MoNbS4 (R-3m, no. 166), superlattice with a 2 + 2 repeat by rev-vdW-DF2 → electronic density of states near the Fermi level (within about 0.4 eV) 0.502 states/eV per atom
RuPtCoNi2Al3 (R3m), 1 + 1 superlattice by PBEsol → electronic density of states near the Fermi level (within about 0.4 eV) 0.787 states/eV per atom, spin polarisation near the Fermi level -32.58 %, largest atomic spin magnetic moment 1.509 μB
Ir2CaSr (Pmc2_1, no. 26) by LDA → electronic density of states near the Fermi level (within about 0.4 eV) 0.559 states/eV per atom
ZrHfSc2N4 (P4/mmm, no. 123), superlattice with a 1 + 1 repeat by PBEsol → electronic density of states near the Fermi level (within about 0.4 eV) 0.217 states/eV per atom
IrNiGe2 (P2_1/c, no. 14), superlattice with a 2 + 2 repeat by PBEsol → electronic density of states near the Fermi level (within about 0.4 eV) 0.332 states/eV per atom
Ir3Nb (P6_3/mmc, no. 194) by LDA → electronic density of states near the Fermi level (within about 0.4 eV) 0.386 states/eV per atom
InCu3 (I4/mmm, no. 139) by PBEsol → electronic density of states near the Fermi level (within about 0.4 eV) 0.285 states/eV per atom
NiTi2 (I4/mmm, no. 139) by WC → electronic density of states near the Fermi level (within about 0.4 eV) 0.897 states/eV per atom
In2AuAg (Pmc2_1, no. 26), superlattice with a 1 + 1 repeat by PBEsol → electronic density of states near the Fermi level (within about 0.4 eV) 0.317 states/eV per atom, ω_max(Γ) of the simulation cell 158.1 1/cm
Al3RuNi (Cmmm, no. 65), superlattice with a 1 + 1 repeat by LAK → electronic density of states near the Fermi level (within about 0.4 eV) 0.439 states/eV per atom
BaPtRuGe2 (I-4m2) by r2SCAN → electronic density of states near the Fermi level (within about 0.4 eV) 0.301 states/eV per atom
ZrNi (P2_1/m, no. 11) by PBEsol → electronic density of states near the Fermi level (within about 0.4 eV) 0.821 states/eV per atom
AlMoVNb (Ama2, no. 40) by PBEsol (remark: doubtful: the average over energy may be far from the value at the Fermi level itself, and can even change the other way) → electronic density of states near the Fermi level (within about 0.4 eV) 1.130 states/eV per atom
RhNiAu2O4 (R-3m, no. 166), superlattice with a 1 + 1 repeat by optB88-vdW → electronic density of states near the Fermi level (within about 0.4 eV) 0.351 states/eV per atom, spin polarisation near the Fermi level 43.00 %, largest atomic spin magnetic moment 0.809 μB
Co2Nb (Fd-3m, no. 227) by PBEsol → electronic density of states near the Fermi level (within about 0.4 eV) 1.512 states/eV per atom
Co2Ru2TiHfSc2 (P4mm, no. 99), superlattice with a 1 + 1 repeat by TM → electronic density of states near the Fermi level (within about 0.4 eV) 0.399 states/eV per atom, spin polarisation near the Fermi level 30.46 %, largest atomic spin magnetic moment 0.832 μB